formula & symmetry & functional & remark & result & lab value \\
\hline
Cl3 K1 & #62 & r2SCAN+rVV10 & - & atomic volume 26.4 Å^3/atom & - \\
I3 Li5 O1 & #83 & PBE & - & atomic volume 20.9 Å^3/atom & - \\
Cu1 K2 S4 Ta1 & #5 & an optimally tuned hybrid (PBE-based) & - & short-range HFX fraction α$_{SR}$ (tuned) 29.7 %; spatial spread of the Wannier orbital on which the hybrid functional is tuned 2.17 Å² & - \\
Li3Mn2Cu2P3 & I4mm & r2SCAN & - & E$_{form}$ -0.53 eV/atom & - \\
Ca1 Mo2 O7 & #2 & r2SCAN & - & atomic volume 15.9 Å^3/atom & - \\
F6 Na3 Rh1 & #14 & r2SCAN & - & atomic volume 12.5 Å^3/atom & - \\
MgCuAl & Cmcm & r2SCAN & - & B$_{0}$ 91 GPa & - \\
Ge1 Te5 Th2 Y2 & #10 & HSE06 & - & theoretical E$_{g}$ 0.53 eV & - \\
Ba3 Br3 Ir1 & #221 & HSE06 & - & theoretical E$_{g}$ 1.59 eV & - \\
HfMnCo2H & P42/mmc & r2SCAN & - & net magnetic moment μ 1.20 μ_B/atom & - \\
Rh2 Sb2 Sr1 & #129 & r2SCAN & the magnetic order is undecided & largest site-resolved magnetic moment 0.31 μ_B; μ$_{0M}$ 0.00 T; absolute spin polarisation at the Fermi level 0.0 %; energy by which FM order is favored over the best competing order -1 meV per magnetic atom & - \\
H3 In1 O3 & #9 & r2SCAN+rVV10 & - & theoretical E$_{g}$^dir 3.59 eV & H3 In1 O3 (Im-3): band gap 5.17 eV \\
Ba4 Fe4 O11 & #12 & r2SCAN & - & atomic volume 14.0 Å^3/atom & - \\
C3 Cr2 Gd2 & #12 & r2SCAN & - & elastic shear modulus 68 GPa; Young's modulus (Y) 177 GPa & - \\
F1 Mo1 O5 V1 & #6 & r2SCAN+rVV10 & - & ρ 4.27 g/cc; energy relative to the most stable decomposition products 35 meV per atom; cohesive energy (E$_{coh}$) 5.61 eV/atom & - \\
Mg2 Sc3 Si4 Zr1 & #38 & r2SCAN & - & ρ 3.48 g/cc; energy relative to the most stable decomposition products 17 meV per atom; cohesive energy (E$_{coh}$) 4.70 eV/atom; DOS(E$_{F}$) 0.29 per eV per atom & - \\
Cl3 Ni1 Tl1 & #166 & r2SCAN+U+rVV10 & - & theoretical E$_{g}$^dir 3.03 eV & - \\
Bi1 Li5 S4 & #166 & r2SCAN+rVV10 & - & net magnetic moment μ 0.00 μ_B/atom & - \\
H1 Hf1 V2 & #194 & PBE & - & E$_{form}$ -0.12 eV/atom & - \\
Cl6 I1 O1 V1 & #2 & r2SCAN+D4 & - & net magnetic moment μ 0.00 μ_B/atom & - \\
Ni1 O4 Te1 & #14 & r2SCAN+U+rVV10 & - & atomic volume 10.9 Å^3/atom & - \\
K2 P2 Pt1 & #63 & r2SCAN & - & ρ 4.21 g/cc; energy relative to the most stable decomposition products 20 meV per atom; cohesive energy (E$_{coh}$) 3.49 eV/atom & - \\
LaCdIn & P63/mmc & r2SCAN & - & ρ 7.24 g/cc; cohesive energy (E$_{coh}$) 3.04 eV/atom; DOS(E$_{F}$) 0.47 per eV per atom & - \\
Au2 Cs1 Cu1 Te2 & #66 & r2SCAN & - & net magnetic moment μ 0.00 μ_B/atom & - \\